{"formula": "amorphous InGaZnO4 of low density (5.24 g/cm³)", "case": "O atom (bonded to 1 In, 1 Ga and 1 Zn; 2.64 Å from the defect) at an O vacancy holding one H (charge -1; as H on metal; the missing O was bonded to 2 In, 1 Ga and 1 Zn; nearest metals Zn at 1.8 Å, Ga at 1.9 Å, In at 2.0 Å, In at 2.6 Å and In at 3.8 Å)", "xc": "LAK on r2SCAN geometries", "remark": "such values missed their lab check; a learned potential made the glass; it may ionize in a larger cell; metals trap two of the electrons, and in HSE06 such forms are almost never as stable as charge +1", "¹⁷O quadrupole coupling constant (C_Q) [MHz]": 4.90}